Within LDA, ordered Ge0.75Si0.25 (space group C2/m) (+1% strain applied along the [001] axis) is found to have a lowest zone-center optical phonon frequency (negative if imaginary) of 61.40 cm⁻¹.
SnSi2O6 (space group C222) (on the lattice of TiSi2O6) was studied in PBE, where its lowest zone-center optical phonon frequency (negative if imaginary) equals -115.0 cm⁻¹ and its average electronic part of the relative permittivity equals 2.577.
Within PBEsol, MgCd2SeTe2 (space group Cm) (uniaxial [010] strain of +3%, laterally clamped) is found to have a lowest zone-center optical phonon frequency (negative if imaginary) of 41.42 cm⁻¹.
Within PBEsol+D3, ordered Cd0.5Zn0.5Te (space group P3m1) is found to have a lowest zone-center optical phonon frequency (negative if imaginary) of 20.99 cm⁻¹.
Within PET-OMAD-S+D3(BJ) (machine-learned potential), InGa3S4 (space group P3m1) is found to have a lowest zone-center optical phonon frequency (negative if imaginary) of 25.51 cm⁻¹.
the lead aluminum tantalum oxide Pb2AlTaO6 (space group P4/mmm) was studied in MACE-MPA-0 (machine-learned potential), where its lowest zone-center optical phonon frequency (negative if imaginary) equals -44.07 cm⁻¹.
the tantalum nickel sulfide Ta2NiS5 (space group Cmcm) (+0.5% (010) biaxial strain) was studied in PET-OMAD-S+D3(BJ) (machine-learned potential), where its lowest zone-center optical phonon frequency (negative if imaginary) equals 42.99 cm⁻¹.
Within PBE, cubic antiperovskite Ca3NAs is found to have a lowest zone-center optical phonon frequency (negative if imaginary) of 88.07 cm⁻¹.
cubic perovskite PbTiO3 was studied in PBEsol, where its lowest zone-center optical phonon frequency (negative if imaginary) equals -147.4 cm⁻¹.
Within SevenNet-0 (machine-learned potential), TaCr2MoN4 (space group Pmm2) is found to have a lowest zone-center optical phonon frequency (negative if imaginary) of 72.95 cm⁻¹.
Within r²SCAN, wurtzite GaAs is found to have a lowest zone-center optical phonon frequency (negative if imaginary) of 60.33 cm⁻¹.
In2GaAlSb4 (space group R3m) was studied in PBE, where its lowest zone-center optical phonon frequency (negative if imaginary) equals 31.66 cm⁻¹.
Within r²SCAN, ReO3-type WO3 (-4.5% strain applied along the [001] axis) (remark: doubtful) is found to have a lowest zone-center optical phonon frequency (negative if imaginary) of -378.9 cm⁻¹.
the yttrium gold oxide Y2AuO4 (space group I4/mmm) was studied in WC, where its lowest zone-center optical phonon frequency (negative if imaginary) equals -160.6 cm⁻¹.
Within Stillinger-Weber (force field), Zn3SSe2 (space group I-4m2) (-2% uniaxial strain along [001]) is found to have a lowest zone-center optical phonon frequency (negative if imaginary) of 93.25 cm⁻¹.
Ni2InBi (space group P4mm) was studied in PBEsol, where its lowest zone-center optical phonon frequency (negative if imaginary) equals 58.14 cm⁻¹.
Within PBEsol, the tantalum niobium vanadium oxide Ta2NbVO10 (space group Pmm2) is found to have a lowest zone-center optical phonon frequency (negative if imaginary) of -524.4 cm⁻¹.
Within PET-MAD-S 1.6 (machine-learned potential), the lanthanum lutetium fluoride LaLuF6 (space group P2/m) is found to have a lowest zone-center optical phonon frequency (negative if imaginary) of -69.86 cm⁻¹.
Within MACE-MPA-0+D3(BJ) (machine-learned potential), the barium tin titanium oxide Ba3SnTi2O9 (space group Amm2) is found to have a lowest zone-center optical phonon frequency (negative if imaginary) of 85.15 cm⁻¹.
the barium strontium zirconium oxide BaSrZr2O6 (space group Amm2) was studied in PBEsol, where its lowest zone-center optical phonon frequency (negative if imaginary) equals -33.07 cm⁻¹.
the silver thallium selenide AgTlSe2 (space group I41/amd) was studied in PET-OMat-S (machine-learned potential), where its lowest zone-center optical phonon frequency (negative if imaginary) equals 27.51 cm⁻¹.
LaLuO3 (space group P3m1) was studied in PBEsol, where its lowest zone-center optical phonon frequency (negative if imaginary) equals 100.0 cm⁻¹, its average electronic part of the relative permittivity equals 4.604, its directionally averaged long-wavelength refractive index equals 2.146 and its signed birefringence (n_ε − n_ω) equals -0.033.
Y4Sb2S3 (space group P-43m) was studied in PET-OMat-S+D3(BJ) (machine-learned potential), where its lowest zone-center optical phonon frequency (negative if imaginary) equals -40.28 cm⁻¹.
Within PET-OMat-S (machine-learned potential), MgCdPbGeO6 (space group R3) is found to have a lowest zone-center optical phonon frequency (negative if imaginary) of 99.20 cm⁻¹.
high tridymite (SiO2) (-0.8% strain applied along the [0001] axis) was studied in non-SCC DFTB (tight binding), where its lowest zone-center optical phonon frequency (negative if imaginary) equals -113.9 cm⁻¹.
Within PET-MAD-S 1.6 (machine-learned potential), hcp Li (space group P63/mmc) (-2% strain applied along the [11-20] axis) is found to have a lowest zone-center optical phonon frequency (negative if imaginary) of 142.2 cm⁻¹.
Within PET-OMat-S (machine-learned potential), HfZr3C2N2 (space group Pmm2) is found to have a lowest zone-center optical phonon frequency (negative if imaginary) of 121.3 cm⁻¹.
Within SevenNet-l3i5 (machine-learned potential), HgCd3S3Te (space group Cm) is found to have a lowest zone-center optical phonon frequency (negative if imaginary) of 24.68 cm⁻¹.
the neodymium yttrium lutetium oxide NdYLu2O6 (space group R32) was studied in SevenNet-l3i5+D3(BJ) (machine-learned potential), where its lowest zone-center optical phonon frequency (negative if imaginary) equals -166.6 cm⁻¹.
Within MACE-MPA-0 (machine-learned potential), the zirconium niobium oxide ZrNbO4 (space group P-4m2) is found to have a lowest zone-center optical phonon frequency (negative if imaginary) of 39.66 cm⁻¹.
ordered Hf0.5Ti0.5C (space group Pmmn) was studied in SevenNet-l3i5 (machine-learned potential), where its lowest zone-center optical phonon frequency (negative if imaginary) equals 124.9 cm⁻¹.
Within SevenNet-l3i5+D3(BJ) (machine-learned potential), PbSiP2 (space group P3m1) is found to have a lowest zone-center optical phonon frequency (negative if imaginary) of 37.24 cm⁻¹.